First-principles data

When the Hf_Zr-Nb_Zr complex in monoclinic zirconium oxide in #14 (charge -1, spin 1, about C1 symmetry, nucleus: O with 3 Zr at 2.15 to 2.23 Å and 1 Nb at 2.28 Å, 2.28 Å from the atom with the most spin) is calculated with r2SCAN on HSE06 geometries, the quadrupole coupling eQVzz/h of ¹⁷O is 0.42 MHz and the net spin on the atom (in its Voronoi cell) is 0.046 electrons.
When the etch step (*O)2SiF2 + Cl2(g) → (*O)SiClF2 + *OCl (Cl2 breaking the Si-O back bond) on (0001) surface of α-quartz SiO2 with 9.7 F per nm² (in-plane supercell area: 1.44 nm2) is calculated with transition-state theory on rev-vdW-DF2//r2SCAN+rVV10 (remark: r2SCAN+rVV10 missed its lab check on barriers; a lower path may exist), the log10 of the rate of crossing the barrier in s⁻¹ (from the gas at 1 Torr, per free site, 25 °C) is -38.3, the log10 of the rate of crossing the barrier in s⁻¹ (from the gas at 1 Torr, per free site, 250 °C) is -21.0, the log10 of the rate of crossing the barrier in s⁻¹ (from the gas at 1 Torr, per free site, 600 °C) is -11.7, the log10 of the rate constant of crossing the barrier in s⁻¹ (from the adsorbed state, 25 °C) is -30.8 and the log10 of the rate constant of crossing the barrier in s⁻¹ (from the adsorbed state, 250 °C) is -12.8.
When the band of the bend of NH bonded to Ru and Si (the lower in wavenumber of 2 such; one mode per cell) at the reacting site after the step N-H* + RuCp2 → N-Ru(C5H5)* + CpH on (0001) surface of β-Si3N4 bearing 6.0 NH2 and 6.0 NH per square nanometer (slab model with a cell area of 1.5 nm²) is calculated with rev-vdW-DF2 (remark: not checked against measurements; the product may have lower forms; less sure, as it couples to atoms that were held), the infrared intensity (per cell, field normal to the surface) is 1.5 km/mol.
When La on Hf's site next to Y on Hf's site in monoclinic HfO2 in P21/c (charge -1, spin 1/2, about C1 symmetry, nucleus: Hf with 7 O at 2.01 to 2.33 Å, 2.06 Å from the atom with the most spin) is calculated with r2SCAN on HSE06 geometries (remark: this charge is never the stable one), the net spin on the atom (in its Voronoi cell) is -0.013 electrons.
We ran HSE on the Be_Al-S_N complex in aluminum nitride (AlN) (charge +1, spin 1/2, about Cs symmetry, nucleus: N with 3 Al at 1.90 Å, with the most spin) and found that its net p spin on the atom (in its PAW sphere) is 0.482 electrons.
We ran RPBE ΔSCF on r2SCAN+rVV10 geometries on an N atom (in C8H24N4Ta; bonded to 2 C and Ta; one of 2 alike) of reacted Ta(NMe2)5 (split into C8H24N4Ta (on Mo) and C2H6N (on Mo)) on bare Mo(110) (coverage 0.89 per nm²) (remark: not checked against measurements; other products may be lower; the hole is probably overscreened in this small cell; a charge-transfer final state, so the main line may lie higher) and found that its core-level N 1s binding-energy shift (relative to N bonded to 2 C and Ta in gaseous Ta(NMe2)5, a mean over 5 such atoms, after adding the adsorbate-free surface's work function) is -0.32 eV.
We ran r2SCAN+rVV10 on the band of the skeletal bend at C bonded to two C and O (mixed with the skeletal bend at CH bonded to two C and Ru; rock of CH3 bonded to C; the highest in wavenumber of 4 such; one mode per cell) at the reacting site after the step Cu(acac)2 → Cu(acac)* + acac* on adsorbate-free Ru(0001) (slab model with a cell area of 1.0 nm²) (remark: such values missed their lab check in r2SCAN+rVV10; the product may have lower forms) and found that its harmonic wavenumber is 602 cm-1 and its harmonic wavenumber with D in place of H is 539 cm-1.